1. NaNdPt4 (F-43m): RPBE (remark: +0.15 eV on another face) oxygen adsorption energy calculated with the RPBE functional -0.33 eV
2. (11-3) Gd2NiPtO6 surface (P21/c): RPBE oxygen adsorption energy calculated with the RPBE functional 1.692 eV